compound  system  theory  remark  QCC C_Q for In-115 [MHz]
underdense amorphous InGaZnO₄ of density 4.75 g/cm³  In atom (bonded to 5 O; 3.85 Å from the defect) at an O vacancy holding one H (charge +1; as H on metal; the missing O was bonded to 2 Ga and 1 Zn; nearest metals Zn at 2.0 Å, Ga at 2.5 Å, Ga at 3.3 Å, In at 3.6 Å and In at 3.7 Å)  HSE06 on r2SCAN geometries  such values missed their lab check, which had only other elements; a learned potential made the glass; includes a lasting rearrangement of the glass  224
amorphous indium-zinc oxide (2:1 In:Zn)  In atom (bonded to 6 O; 3.16 Å from the defect) at interstitial H (charge -1; as H on metal; nearest metals Zn at 1.7 Å, In at 1.8 Å, Zn at 3.0 Å, In at 3.2 Å and In at 3.3 Å)  HSE06 on r2SCAN geometries  such values missed their lab check, which had only other elements; a learned potential made the glass; usually not the lowest form at this charge; the sign means little, as η is near 1  183